DFT results

- Zn11CuMg (C2/m): r²SCAN compression modulus 88 GPa
- La2CoGe3 (P6/mmm): r²SCAN compression modulus 83 GPa
- Zr5Sn3O (P63/mcm): r²SCAN compression modulus 130 GPa
- Mg2Ag (I4/mmm): r²SCAN compression modulus 55 GPa
- RuRhPd (P4/nmm): r²SCAN compression modulus 255 GPa
- Ga4Au2Ba3 (C2/m): r²SCAN compression modulus 46 GPa
- BiSnRh2 (P-6m2): r²SCAN compression modulus 138 GPa
- Ti6GaSb2 (P-62m): r²SCAN compression modulus 121 GPa
- AlGa8Mg2 (P4/mmm): r²SCAN compression modulus 59 GPa
- InZn2Rh3 (P4/mmm): r²SCAN compression modulus 188 GPa
- BaCaTi2O6 (Amm2): r²SCAN compression modulus 101 GPa
- PdIr2Cr (R-3m): r²SCAN compression modulus 253 GPa
- BaSnTe2 (P21/c): r2SCAN+rVV10 compression modulus 19 GPa
- AuBiOTe (P4/nmm): r²SCAN compression modulus 78 GPa
- Mg2CuBaS4 (Cmcm): r²SCAN compression modulus 64 GPa
- GaHg2AgTe4 (I-42m): r2SCAN+rVV10 compression modulus 46 GPa
- Ti(IO3)4 (P-1): r²SCAN compression modulus 27 GPa
- NdPtSi (I41md): r²SCAN compression modulus 124 GPa
- SrLaPt8B2 (P6/mmm): r²SCAN compression modulus 185 GPa
- SnY2Se (I41/amd): r2SCAN+rVV10 compression modulus 68 GPa
- Y6SrTe8 (Fm-3m): r2SCAN+rVV10 compression modulus 57 GPa
- Sn2Ca5N6 (C2/m): r²SCAN compression modulus 81 GPa
- InIrLa2 (Cmcm): r²SCAN compression modulus 56 GPa
- AlCr2VO6 (R3): r2SCAN+U compression modulus 236 GPa